Simulation summary

| compound | space group | method | result |
|---|---|---|---|
| La2CrAl3 | P63/mmc | MACE-MPA-0 (machine-learned potential) | elastic constant C44 48.29 GPa; polycrystalline Poisson's ratio ν (Hill average) 0.256; vL (polycrystal) 4.726 km/s; vt (polycrystal) 2.707 km/s; Debye temperature derived from elastic moduli 319.1 K |
| zircon-type ScVO4 | I41/amd | PET-MAD-S 1.6 (machine-learned potential) | elastic constant C44 34.19 GPa; polycrystalline Poisson's ratio ν (Hill average) 0.349; vL (polycrystal) 7.704 km/s; vt (polycrystal) 3.710 km/s; Debye temperature derived from elastic moduli 546.0 K |
| IrRhZnAl | F-43m | DFT (PBEsol) | elastic constant C44 130.5 GPa; polycrystalline Poisson's ratio ν (Hill average) 0.286; vL (polycrystal) 5.588 km/s; vt (polycrystal) 3.059 km/s; Debye temperature derived from elastic moduli 429.1 K |
| Ru2Pt2NiAl5 intermetallic | No. 123 | MACE-MPA-0 (machine-learned potential) | elastic constant C44 98.64 GPa; polycrystalline Poisson's ratio ν (Hill average) 0.319; vL (polycrystal) 5.655 km/s; vt (polycrystal) 2.917 km/s; Debye temperature derived from elastic moduli 407.4 K |
| Hg5S2Se2Te | I-4m2 | PET-MAD-S 1.6 (machine-learned potential) | elastic constant C44 19.92 GPa; polycrystalline Poisson's ratio ν (Hill average) 0.371; vL (polycrystal) 2.904 km/s; vt (polycrystal) 1.315 km/s; Debye temperature derived from elastic moduli 143.2 K |
| Au2AgSn4 intermetallic | No. 166 | PET-OMat-S (machine-learned potential) | elastic constant C44 12.07 GPa; polycrystalline Poisson's ratio ν (Hill average) 0.416 |
| Ba3Au2In7 intermetallic | No. 166 | SevenNet-0 (machine-learned potential) | elastic constant C44 9.57 GPa; polycrystalline Poisson's ratio ν (Hill average) 0.385 |
| Ti3W4 intermetallic | No. 166 | EAM (force field) | elastic constant C44 75.36 GPa; polycrystalline Poisson's ratio ν (Hill average) 0.293; vL (polycrystal) 4.923 km/s; vt (polycrystal) 2.662 km/s; Debye temperature derived from elastic moduli 346.0 K |